{"compound": "tetragonal CuAgHgSnS4", "space_group": "I-4, #82", "system": "+0.75% (001) biaxial strain", "method": "HSE", "computed smallest direct gap [eV]": 0.851, "energy relative to the unstrained cell [meV/atom]": 0.437, "mean in-plane stress, positive in tension [GPa]": 0.466}